Simulation summary

crystal & space group & case & method & remark & result \\
\hline
Pb$_4$S$_3$Se & P2$_1$/m & - & LDA & doubtful: the gap is so narrow that the bands may be inverted & average electron effective mass 0.12 m0 \\
La2RhCo3As4 & P-4m2 & - & r²SCAN & - & compression modulus 131 GPa \\
Ag$_3$La$_4$Pd(110) surface & P4/mmm & 10.6 Å film & r²SCAN & - & work function 2.80 eV \\
InGa3Al2N6 & C2 & - & HSE06 & - & computed electronic band gap 3.09 eV \\
RhCoZnAl & F-43m & (110) surface, 6.2 Å film & r²SCAN & - & computed electronic band gap 0.00 eV \\
filled β-Mn-type Mo$_3$NPd$_2$(001) surface & - & 6.8 Å film & HSE06 & - & computed electronic band gap 0.00 eV \\
AlGa$_3$Ru$_2$ & C2 & - & PET-OMat-S+D3(BJ) (machine-learned potential) & - & compression modulus 172 GPa \\
BrCl$_2$LiMg & P2$_1$/m & neutral vacant Li site, 30-atom cell & HSE06 & doubtful: the run may have ended in a false, metastable or unconverged electronic or spin state & computed largest E$_g$ near the Fermi energy 5.776 eV; computed HOMO-LUMO gap 0.000 eV; max. atomic spin moment m$_s$ 0.352 Bohr magnetons \\